* SnSe3 [P21/m]: MS1 formation energy -0.10 eV per atom
* HfPt4S4Se6 [C2/m]: r2SCAN meta-GGA (remark: doubtful: it includes the strain energy of another functional's geometry) formation energy -0.70 eV per atom